Computed values

| Formula | Theory | Electron barrier from the first layer into the second [eV] | Hole barrier from the first layer into the second [eV] | Calculated first layer's gap [eV] | Calculated second layer's gap [eV] |
|---|---|---|---|---|---|
| AlAs0.875Sb0.125/In0.8125Al0.1875As0.8125Sb0.1875 on InP(001) | HSE06 + spin-orbit coupling | -0.566 | -0.479 | 1.54 | 0.492 |